Calculated properties

Calculations on the reaction Hf(NMe2)4 → HfC8H24N4(H)* (in which the surface's O-H bond parts, with what it took from the surface in brackets; Hf(NMe2)4 = tetrakis(dimethylamido)hafnium) at a full inhibitor layer of imidazole (bound by imidazole + OH* → C3H3N2* + H2O; 3.3 per nm²) on non-crystalline HfO2 with 6.7 surface OH groups per square nanometer (1.19 nm² supercell, gas pressure 10 Pa) with transition-state theory on HSE06-D3(BJ)//r2SCAN+rVV10 (remark: not checked against measurements; from a constrained structure, not a true saddle; one patch of a glass that a learned potential made; the product can fall back, so it assumes a further step that takes 1 s; the true top may be higher; with estimated vibrations) yield a log10 of net reaction events per site per second at 150 °C, disregarding competing reactions of 0.3, a log10 of net reaction events per site per second at 250 °C, disregarding competing reactions of -3.6 and a log10 of net reaction events per site per second at 350 °C, disregarding competing reactions of -6.3.